DFT results

Within rev-vdW-DF2, SiCl3 (R-3, no. 148) (biaxially strained by -2.4% in the (0001) plane) is found to have a calculated band gap of 4.93 eV.